{"formula": "ordered Ba0.5Sr0.5TaO2N", "sg": "Cmc2_1", "xc": "r²SCAN+rVV10", "net magnetization [μ_B/atom]": 0.00}